HSE06 run on CaIn2Zn2 [Fmmm] finished: calculated band gap = 0.00 eV